{"formula": "Al2La8Si", "sg": "#12", "xc": "r2SCAN", "formation energy [eV/atom]": -0.31}
{"formula": "CuCo6P4", "sg": "#187", "xc": "r2SCAN", "formation energy [eV/atom]": -0.41}
{"formula": "Ta2Ti3Ge3", "sg": "#193", "xc": "r2SCAN", "formation energy [eV/atom]": -0.58}
{"formula": "YHoSe2Br2", "sg": "#25", "xc": "r²SCAN+rVV10", "formation energy [eV/atom]": -2.17}
{"formula": "PrCuSb2", "sg": "P4/nmm", "xc": "r2SCAN", "formation energy [eV/atom]": -0.78}
{"formula": "C14H15BrO4S", "sg": "#2", "xc": "r²SCAN+rVV10", "formation energy [eV/atom]": -0.23}
{"formula": "Ba3In2P4", "sg": "Pnnm", "xc": "r²SCAN+rVV10", "formation energy [eV/atom]": -1.02}
{"formula": "CrMnN2", "sg": "#194", "xc": "r2SCAN", "formation energy [eV/atom]": -0.49}
{"formula": "InAu4Cu8", "sg": "#25", "xc": "r2SCAN", "formation energy [eV/atom]": 0.01}
{"formula": "Sr12InGa6", "sg": "Im-3", "xc": "r2SCAN", "formation energy [eV/atom]": -0.32}
{"formula": "ReSbOF9", "sg": "#14", "xc": "r²SCAN+rVV10", "formation energy [eV/atom]": -2.36}
{"formula": "Y5PSe4", "sg": "#139", "xc": "r2SCAN", "formation energy [eV/atom]": -2.02}
{"formula": "Rb4VBr6", "sg": "R-3c", "xc": "r²SCAN+U+rVV10", "formation energy [eV/atom]": -1.79}
{"formula": "Ti2Sc2Ge2N", "sg": "#139", "xc": "r2SCAN", "formation energy [eV/atom]": -1.18}
{"formula": "ZnPt3", "sg": "#65", "xc": "r2SCAN", "formation energy [eV/atom]": -0.37}
{"formula": "ScTe2", "sg": "C2/m", "xc": "r²SCAN+rVV10", "formation energy [eV/atom]": -1.12}